Computed values

- Al₂AsP (space group #156): LDA E_f -0.6 eV atom⁻¹